Computed values

According to PET-OMat-S (machine-learned potential), tetragonal ordered W$_{0.75}$Mo$_{0.25}$O$_{3}$ [#107] (uniaxial strain ε = -0.8% along [001]) has a total energy per atom referenced to zero strain of 0.635 meV per atom and a uniaxial normal stress (compression negative) of -1.800 GPa.